First-principles data

compound; symmetry; system; theory; hydrolysis energy (forming H₂Se) [eV per H₂O]
In₂Li₂GeSe₆; #9; anion: Se; r²SCAN+rVV10; 0.20